Simulation summary

Experimentally, As (R-3m) has a Young's modulus of 39 GPa. Calculations on arsenic (As) [C2/m] with HSE06+D3(BJ) yield a density of states N(E) averaged over approximately E_F ± 0.4 eV of 0.078 states/eV per atom, a Voigt–Reuss–Hill shear modulus of 49.82 GPa, a VRH-averaged elastic modulus E of 118.6 GPa and a VRH Poisson's ratio of 0.190.